Task: estimate the SevenNet-0 (machine-learned potential) result for trigonal Co₆Ge₄Pt (space group No. 156).
Answer: shear modulus (Hill average) 20.95 GPa, Young's modulus (Hill average) 59.76 GPa, elastic constant C11 181.6 GPa, elastic constant C12 152.0 GPa, elastic constant C13 101.4 GPa and elastic constant C33 164.0 GPa

Q: What does PET-OMAD-S (machine-learned potential) give for Ti4AlC2S (space group P-6m2)?
A: The shear modulus (Hill average) is 111.1 GPa, the Young's modulus (Hill average) is 266.6 GPa, the elastic constant C11 is 293.1 GPa, the elastic constant C12 is 77.66 GPa, the elastic constant C13 is 81.54 GPa and the elastic constant C33 is 268.2 GPa.

Q: What does PET-MAD-S 1.6+D3(BJ) (machine-learned potential) give for triclinic C₄₈H₂₀I₄ (space group No. 2)?
A: The shear modulus (Hill average) is 4.51 GPa, the Young's modulus (Hill average) is 11.81 GPa and the Poisson's ratio (Hill average) is 0.309.

Task: estimate the MACE-MPA-0 (machine-learned potential) result for Mg2Zn3O5 (space group Imm2).
Answer: shear modulus (Hill average) 43.33 GPa, Young's modulus (Hill average) 116.3 GPa, Poisson's ratio (Hill average) 0.342, longitudinal speed of sound in a polycrystal 6.418 km/s, transverse speed of sound in a polycrystal 3.143 km/s and elastic Debye temperature 455.4 K

Q: What does PET-OMat-S (machine-learned potential) give for NbSb (space group P213)?
A: The shear modulus (Hill average) is 56.12 GPa, the Young's modulus (Hill average) is 147.4 GPa, the elastic constant C11 is 194.0 GPa, the elastic constant C12 is 100.3 GPa, the elastic constant C44 is 63.33 GPa and the Poisson's ratio (Hill average) is 0.313.

Q: What does MACE-MPA-0 (machine-learned potential) give for monoclinic CaO₄SnZn₂ (space group No. 10)?
A: The shear modulus (Hill average) is 23.77 GPa, the Young's modulus (Hill average) is 66.68 GPa, the Poisson's ratio (Hill average) is 0.403, the longitudinal speed of sound in a polycrystal is 5.026 km/s, the transverse speed of sound in a polycrystal is 2.027 km/s and the elastic Debye temperature is 293.1 K.

Q: What does PET-OMat-S (machine-learned potential) give for GdPdAl (space group Pnma)?
A: The shear modulus (Hill average) is 28.54 GPa, the Young's modulus (Hill average) is 77.05 GPa, the Poisson's ratio (Hill average) is 0.350, the longitudinal speed of sound in a polycrystal is 3.975 km/s, the transverse speed of sound in a polycrystal is 1.910 km/s and the elastic Debye temperature is 233.4 K.

Task: estimate the PET-OMat-S+D3(BJ) (machine-learned potential) result for trigonal Cd₅MgSe₄Te₂ (space group No. 156).
Answer: shear modulus (Hill average) 13.22 GPa, Young's modulus (Hill average) 36.17 GPa, elastic constant C11 63.78 GPa, elastic constant C12 38.80 GPa, elastic constant C13 33.00 GPa and elastic constant C33 72.11 GPa